Calculated properties

[HSE06] zinc-blende Si₀.₅Ge₀.₅, silicon self-interstitial, an ordered alloy, charge +1, spin 1/2, about C1 symmetry, nucleus: Si with 4 Ge at 2.38 to 2.40 Å, 3.47 Å from the atom with the most spin (remark: this charge is never the stable one; sensitive to the k-mesh; the isotropic part lacks core polarization): ²⁹Si isotropic hyperfine coupling constant = -19.0 MHz, b(²⁹Si) (A∥ = a + 2b) = -0.80 MHz
[HSE06] sinoite (Si₂N₂O), hydrogen interstitial defect complexed with the oxygen vacancy, charge -2, spin 1/2, about C1 symmetry, nucleus: Si with 1 H at 1.56 Å, 3 N at 1.89 to 2.03 Å and 1 Si at 2.29 Å, with the most spin (remark: the isotropic part lacks core polarization): ²⁹Si isotropic hyperfine coupling constant = -83.0 MHz, b(²⁹Si) (A∥ = a + 2b) = -25.8 MHz
[r2SCAN on HSE06 geometries] quartz (SiO₂) [P3₂21], oxygen self-interstitial complexed with the oxygen self-interstitial, charge -1, spin 1/2, about C1 symmetry, nucleus: Si with 4 O at 1.61 to 1.62 Å, 2.92 Å from the atom with the most spin (remark: the isotropic part lacks core polarization): ²⁹Si isotropic hyperfine coupling constant = 1.52 MHz, b(²⁹Si) (A∥ = a + 2b) = -0.56 MHz
[HSE06] Si, copper interstitial defect complexed with a substitutional zinc atom, charge +1, spin 1, about C3v symmetry, nucleus: Si with 4 Si at 2.36 to 2.37 Å, 3.79 Å from the atom with the most spin, mean of 6 alike (remark: the ground state is unsure; probably depends on the cell's size; the isotropic part lacks core polarization): ²⁹Si isotropic hyperfine coupling constant = -4.74 MHz, b(²⁹Si) (A∥ = a + 2b) = -2.28 MHz